Calculated properties

r2SCAN+rVV10//rev-vdW-DF2 run on conversion of adsorbed N2O to adsorbed N2 plus adsorbed oxygen on Rh(111) covered beforehand by 1.3 hfac per nm², 1.57 nm² cell, hfac: hexafluoroacetylacetonate (remark: the same calculation in rev-vdW-DF2 missed its lab check on clean surfaces' barriers; the slab's lower magnetic state isn't used; the clean surface's cell may differ in width) finished: ΔE_TS relative to the clean surface (gas-phase reference for both) = 0.00 eV